Simulation summary

[r²SCAN+U] Ba15EuNi16O32 (Pm, #6): shear modulus of elasticity = 30 GPa, Young modulus = 78 GPa
[DFT (r2SCAN)] Y2TeO6 (P212121, #19): shear modulus of elasticity = 68 GPa, Young modulus = 175 GPa
[DFT (r2SCAN)] Ni25Si9 (P-3, #147): shear modulus of elasticity = 71 GPa, Young modulus = 192 GPa
[DFT (r2SCAN)] Zr2SnC MAX phase: shear modulus of elasticity = 87 GPa, Young modulus = 215 GPa [lab value: Young's modulus = 178 GPa (211 MAX phase)]
[DFT (r2SCAN)] ThCo3 (Cmcm, #63): shear modulus of elasticity = 35 GPa, Young modulus = 96 GPa
[DFT (r2SCAN)] Zr8N5 (P-4m2, #115): shear modulus of elasticity = 86 GPa, Young modulus = 224 GPa
[DFT (r2SCAN)] TlHf9TaO21 (P-1, #2): shear modulus of elasticity = 64 GPa, Young modulus = 166 GPa
[r²SCAN+U] LuBi3O6 (P-1): shear modulus of elasticity = 21 GPa, Young modulus = 53 GPa